Q: What does PET-OMat-S (machine-learned potential) give for PdNiSi2 in P21/m?
A: The bulk modulus B is 152 GPa.

Task: estimate the PET-MAD-S 1.6 (machine-learned potential) result for CuGaSe2 in P-4m2.
Answer: bulk modulus B 65 GPa
Experimentally, CuGaSe2 (chalcopyrite, I-42d) has a bulk modulus of 71 GPa.

Task: estimate the PET-OMat-S (machine-learned potential) result for MoPtNi in Imm2.
Answer: bulk modulus B 244 GPa

Task: estimate the DFT (PBE) result for AuCu3-type YIn3 in Pm-3m, cubic.
Answer: bulk modulus B 54 GPa

Q: What does GFN1-xTB (tight binding) give for C10 Ge1 Si8 Sn1 in C222, orthorhombic?
A: The bulk modulus B is 196 GPa.

Q: What does MACE-MPA-0 (machine-learned potential) give for Nb1 O8 Sc1 Ta1 Y1 in P2, monoclinic?
A: The bulk modulus B is 135 GPa.

Q: What does PET-MAD-S 1.6 (machine-learned potential) give for Ca1 Mg1 Se8 Sn2 Zn2 in C2, monoclinic?
A: The bulk modulus B is 28 GPa.

Q: What does PET-OMat-S (machine-learned potential) give for Co2 Ni1 Ru1 Si8 in I4/mmm, tetragonal?
A: The bulk modulus B is 159 GPa.

Task: estimate the MACE-MPA-0+D3(BJ) (machine-learned potential) result for Cd1 Mg2 O4 Zn1 in R3m, rhombohedral.
Answer: bulk modulus B 161 GPa

Q: What does SevenNet-l3i5 (machine-learned potential) give for In3Al2GaZn3O12 in Cm?
A: The bulk modulus B is 159 GPa.

Task: estimate the DFT (PBEsol) result for Ba1 Ca2 O1 Pb1 in P4/mmm, tetragonal.
Answer: bulk modulus B 48 GPa

Task: estimate the DFT (PBEsol) result for Al1 In3 N6 Sc2 in Cm, monoclinic.
Answer: bulk modulus B 149 GPa